DFT results

At the BEEF-vdW level, PbSnSi2Te6 (space group P312) (remark: doubtful: the cell and its end members may not have kept one structure) shows an energy of mixing from SnSiTe3 and PbSiTe3 in the P-31m structure of -13.67 meV/atom.